phenacite-type Ge3N4, +1% (0001) biaxial strain by PBEsol -> εzz (z normal to the (0001) plane) -0.438 %